Computed values

compound; symmetry; method; remark; result
Ba3Lu2O6; I4/mmm; HISS+SOC; doubtful; orientationally averaged effective hole mass (harmonic average) 1.517 m₀
CsIF; I4/mmm; PBEsol+D3; -; bulk elastic modulus 20 GPa